DFT results

InAl3P4 in P-43m, Sn on In's site, an ordered alloy
functional: r²SCAN
remark: this charge state isn't settled
distance between Sn and its nearest neighbor P in the 0 charge state: 2.58 angstrom
Sn displacement from the ideal lattice site, charge state 0: 0.01 angstrom